Calculated properties

Si–O bond-breaking reaction of the SiO$_2$ model cluster SiF$_3$-OSiH$_3$ with HF and AcOH in water, 3 more waters included explicitly, 1 mol dm⁻³ etchant with its components already associated, proceeds associatively
functional: ωB97M-V/C-PCM//B3LYP-D4
remark: this method missed its lab check
ΔG(separated reactants → product complex) at 25 °C: 19.1 kJ/mol

gas-phase reaction P(NEt2)3 → P(NHEt)(NEt2)2 + C2H4
functional: r²SCAN-D4//PBE0-D3(BJ)
remark: not checked against measurements
ΔH^‡(298 K), single step: 272.8 kJ/mol

gaseous PbBr2 in the saturated vapor over solid PbBr2, chain structure, space group Pnma, 4 formula units per primitive cell
functional: rev-vdW-DF2
remark: this method missed its lab check on differences between like compounds; melting and decomposition are ignored; the crystal's vibrations may need more k-points; this functional's sublimation energies depend on the pseudopotentials
mole fraction at the temperature giving a vapor pressure of 1 Torr: 0.99

Pt(110) slab, initially bare, with Cl surface coverage of 13.8 atoms per square nanometre, reaction 1/2 Cl2(g) → Cl(surface), 0.87 nm² supercell
functional: RPBE//r²SCAN+rVV10
remark: r2SCAN+rVV10 missed its lab check; a rebuilt layer, which a real surface needn't reach; its electronic state is in doubt; r2SCAN+rVV10's magnetism here may be an artefact
ΔE$_r$ averaged over coverage from 0 to this value: -0.82 eV
mean differential reaction energy over the coverage step from 9.2 per nm² to this coverage: -0.33 eV

gaseous SO3, name: sulfur trioxide
functional: ωB97X-D3(BJ)
harmonic wavenumber of normal mode 1 of 6 in order of increasing frequency: 518 cm⁻¹
harmonic wavenumber of normal mode 2 of 6 in order of increasing frequency: 540 cm⁻¹
harmonic wavenumber of normal mode 3 of 6 in order of increasing frequency: 540 cm⁻¹
harmonic wavenumber of normal mode 4 of 6 in order of increasing frequency: 1126 cm⁻¹
harmonic wavenumber of normal mode 5 of 6 in order of increasing frequency: 1452 cm⁻¹
harmonic wavenumber of normal mode 6 of 6 in order of increasing frequency: 1452 cm⁻¹

Pca2₁ HfO$_2$, (011) layer strained biaxially by -2%, no domain walls, long axis as 1 and polarization direction as 3, fluorite taken as the nonpolar reference
functional: DFT (r2SCAN)
remark: not checked against measurements
effective piezoelectric coefficient d$_{33}$,f of a clamped film along the film normal: -0.39 pm/V

cleavage of the Si–Si bond in the Si cluster model Si(SiH$_3$)$_2$(OH)-SiH$_3$ by aqueous F⁻, associative pathway, 2 additional explicit waters, etchant concentration 1 mol/L
functional: LC-ωPBE-D3(BJ)/SMD//B3LYP-D4
remark: this method missed its lab check; in ωB97M-V/SMD it lies below a neighboring minimum, so is no barrier from that side
free energy of the third activated complex (H transfer) relative to the sum of the individual reactant free energies at 25 °C: 60.0 kJ/mol

atomic fluorine on Rh(111), F coverage 1.8 atoms/nm², lowest-energy site
functional: BEEF-vdW on rescaled rev-vdW-DF2 geometries
remark: the same calculation in rev-vdW-DF2 missed its lab check on pure metals
adsorption energy (F taken from gaseous HF minus ½ H2, negative if exothermic): 0.07 eV

SiH2I2 adsorbed on bare NiSi(010), in the setting Pnma, whose b is the shortest axis, coverage 0.89 per nm², reacted: split into SiH2 (on Ni and Si), I (on Ni) and I (on Si), 2 I-Si bonds opened
functional: vdW-DF2
remark: not checked against measurements; the thin slab distorts; the surface is metastable, as it has a lower form; other products may be lower
adsorption energy with surface reaction, referenced to the gas-phase molecule (exothermic negative): -1.68 eV

gaseous ReO2Br⁻, doublet, anion of: bromodioxorhenium
functional: ωB97X-D3(BJ)
Re Hirshfeld charge: 0.17 e
Hirshfeld (stockholder) charge of each O atom: -0.42 e
Br Hirshfeld charge: -0.32 e
Hirshfeld spin population ρ$_{spin}$(Re): 0.82
Hirshfeld spin on each O: 0.04
Hirshfeld spin population ρ$_{spin}$(Br): 0.10

the reaction CH2C* → CHC* + H* on Ru(0001)
functional: r²SCAN+rVV10//rev-vdW-DF2
remark: the same calculation in rev-vdW-DF2 missed its lab check
E$_{TS}$ − E$_{IS}$, with the adsorbed reactant as initial state: 0.77 eV

polar orthorhombic (Pca21) HfO2 with Y on 3.12% of the cation sites and F on 1.56% of the anion sites, stress-free, one quasi-random Hf31YO63F cell, uniform polarization reversal through the tetragonal structure
functional: DFT (LDA)
remark: the same calculation in r2SCAN+rVV10 missed its lab check; real films switch at far lower fields
intrinsic coercive field for forward switching, from the steepest slope of the energy path: 17.9 MV/cm
intrinsic E$_c$ from the steepest slope of the path (backward): 17.8 MV/cm

thermal ALD of IrSi on Si-terminated IrSi(011) (axes b < a < c) from Ir(C2H4)2Cp, then SiCl4, then H2, doses: 10 Pa for 2 s then 100 Pa for 10 s then 100 Pa for 10 s, with 5 s purges
functional: a mean-field microkinetic model on optB88-vdW//rev-vdW-DF2 (worse than guessing on published processes)
remark: this model missed its lab check; growth from the precursor alone may be false; the model has no sink for the precursor's carbon, so any that stays limits growth; no growth of IrSi, with solid C favoured; that may be false, as this functional puts deposition too far uphill
net Ir gain per ALD cycle at a substrate temperature of 100 °C: 0.00 atoms/nm²
net Si gain per ALD cycle at a substrate temperature of 100 °C: 0.00 atoms/nm²
net Ir gain per ALD cycle at a substrate temperature of 200 °C: 0.00 atoms/nm²
net Si gain per ALD cycle at a substrate temperature of 200 °C: 0.00 atoms/nm²

gas-phase dissociative ionization e⁻ + n-C5H12 → CH3CH2CHCH2CH3⁺ + H + 2 e⁻, parent molecule: pentane
functional: PBE0-D3(BJ)//ωB97X-D3(BJ)
thermochemical threshold at 0 K: 11.09 eV

gaseous Cu(nacnac), nacnac: N,N'-dimethyl-2,4-pentanediiminato
functional: PBE0-D3(BJ)
Cu-N internuclear separation (center-ligand): 1.844 angstrom
central Cu atomic charge from intrinsic atomic orbitals: 0.63 e
Bader charge of the central Cu atom: 0.57 e

4H-SiC, Zn dopant on a C site (Zn$_{C}$), Wyckoff position 2b, coordinated by 4 Si at an average distance of 1.88 Å, chemical potentials referenced to the elemental phases (Δμ$_i$ = 0)
functional: r²SCAN with HSE06 band edges
remark: not checked against measurements
formation energy (E$_F$ = E$_g$/2): 7.19 eV
preferred defect charge q with the electron chemical potential at mid-gap: 1 e